When Nb on Hf's site next to interstitial F in monoclinic HfO2 [P21/c] (charge +1, spin 1/2, about C1 symmetry, nucleus: Hf with 7 O at 2.06 to 2.22 Å, 2.18 Å from the atom with the most spin) is calculated with PBEsol on HSE06 geometries, the net spin on the atom (in its Voronoi cell) is -0.011 electrons. When a Ca substitutional on Si in 4H-SiC (4H polytype, charge -1, spin 1/2, on the quasi-cubic site of Si, about Cs symmetry, nucleus: Si with 4 C at 1.86 to 1.90 Å, 1.86 Å from the atom with the most spin, mean of 3 alike) is calculated with hybrid DFT (HSE06), the net spin on the atom (in its Voronoi cell) is 0.002 electrons, the net s spin on the atom (in its PAW sphere) is -0.003 electrons, the net p spin on the atom (in its PAW sphere) is -0.009 electrons and the net d spin on the atom (in its PAW sphere) is 0.010 electrons. When Au on Si's site next to In on Si's site in diamond cubic Si [Fd-3m] (charge +1, spin 1/2, about Cs symmetry, nucleus: Si with 4 Si at 2.33 to 2.36 Å, 6.19 Å from the atom with the most spin, mean of 2 alike) is calculated with PBEsol on HSE06 geometries, the net spin on the atom (in its Voronoi cell) is 0.024 electrons.